Simulation summary

Calculations on the dissociation step *Ru(C2H5)(CO)2 → *Ru(C2H5)(CO) + *CO on the (10-15) facet of Ru with rev-vdW-DF2 yield a Ru-C bond length in the transition state (breaking bond) of 2.14 Å, a magnitude of the imaginary frequency at the transition state in the rigid-slab approximation of 40 1/cm, a q_ads(TS), net Bader charge of -0.73 e and a ZPVE correction to the forward barrier height of -0.01 eV.